Computed values

crystal	space group	system	theory	remark	result
Al2BaTe4	No. 125	(100) surface	r²SCAN+rVV10	-	electron affinity (semilocal DFT) 3.76 eV; VBM depth below vacuum (semi-local functional) 5.56 eV
DyGeNi	No. 62	-	r²SCAN	-	K_0 114 GPa
C3HfTi5	No. 12	-	r²SCAN	-	atomic volume 14 Å3/atom
ordered In0.5Al0.5Bi	No. 122	-	r²SCAN+rVV10	-	mass per unit volume 6.70 g/cm³; decomposition energy ΔE_d (compound minus competing phases) 13 meV atom⁻¹; cohesive energy 2.88 eV/atom; electronic density of states at the Fermi level N(E_F) 0.00 per eV per atom
Sb5Se	No. 44	-	r²SCAN+rVV10	-	modulus of rigidity 18 GPa; E 48 GPa
Dy4SnTe3	No. 139	(100) surface	r²SCAN	on (100), next to Dy	dissociative chemisorption energy of NH3 with fragments on neighbouring sites at the r²SCAN level -0.55 eV
CaPbSr	No. 62	(210) surface	r²SCAN	-	surface formation energy 0.7 J m-2
AlHo2Si2	No. 71	-	r²SCAN	-	mass per unit volume 6.90 g/cm³; decomposition energy ΔE_d (compound minus competing phases) -7 meV atom⁻¹; electronic density of states at the Fermi level N(E_F) 0.44 per eV per atom
Bi3Rh2	No. 194	(10-10) surface	r²SCAN	-	surface formation energy 0.6 J m-2
Ag8Br48Cs16SbSc7	No. 225	-	HSEsol	-	calculated E_gap 3.0 eV
β-gallia	No. 12	-	an optimally tuned hybrid (PBE-based, with a spin-orbit correction)	-	calculated direct–fundamental bandgap difference (optimally tuned hybrid functional) 0.01 eV
HfScSi2	No. 38	(001) surface	the study of adsorption in HSE06 (starting from r²SCAN's structures)	-	E_ads of CO (HSE06) -1.791 eV